Q: What does HSE06 give for a neutral Mn-site vacancy in Ca-Mn-Rh compound Ca<sub>2</sub>MnRh<sub>3</sub> [R-3m] (36-atom cell)?
A: The average DOS within approximately ±0.4 eV of the Fermi level is 0.398 states/eV per atom, the degree of spin polarisation around E<sub>F</sub> is 15.98 %, the M<sub>tot</sub> per cell is 3.412 Bohr magnetons and the largest atomic spin magnetic moment is 4.069 Bohr magnetons.